Calculated properties

| crystal | symmetry | system | method | remark | result |
|---|---|---|---|---|---|
| sapphire (alumina) | - | vanadium on the Al site, +2 charge state, 1 × 10²⁰ defects per cm³, excluding scattering by free carriers, isotropic average | HSE06 (partly with r2SCAN force constants) + T-matrix and Boltzmann transport | the same calculation in r2SCAN missed its lab check on dopants that give free carriers; the defect's scattering is probably a little low | lattice thermal conductivity at 300 K with a boundary scattering length of 20 nm 10.8 W/(m K); lattice thermal conductivity at 300 K with a boundary scattering length of 100 nm 17.3 W/(m K); lattice thermal conductivity at 300 K with a boundary scattering length of 1000 nm 25.6 W/(m K) |
| indium gallium zinc oxide | R3m | Ca on the In site (CaIn), ordered model, q = -1, n_def = 1×10²⁰ cm⁻³, without phonon-carrier scattering | r2SCAN + T-matrix and Boltzmann transport | this method missed its lab check on dopants that give free carriers; the defect's scattering is probably a little low; the real, disordered material conducts heat much less well | κ_L ∥ c at 300 K 16.4 W/(m K) |
| 3C-SiC | F-43m | F on C's site, charge +2, 1 unpaired electron, no free-carrier scattering | HSE06 (partly with r2SCAN force constants) + T-matrix and Boltzmann transport | the same calculation in r2SCAN missed its lab check on dopants that give free carriers; the defect's scattering is probably a little low; leaves out scattering by the defect's spin or reorientation; may not be converged in the phonon mesh; rough, as it's largely extrapolated to long waves; from a small supercell, whose images affect the defect strongly; rough, as an atom is too loosely held to be harmonic | κ_L at 300 K with 1 × 10²¹ defects/cm³ 52.5 W/(m K) |
| cubic indium oxide | - | Gd on the In site (GdIn), 1 × 10²⁰ cm⁻³ neutral defects on C2 indium sites | r2SCAN + T-matrix and Boltzmann transport | this method missed its lab check | lattice thermal conductivity κ_L at 300 K in the mass-only approximation for defect scattering 13.2 W/(m K); κ_L (300 K, defect IFC perturbation only) 13.2 W/(m K) |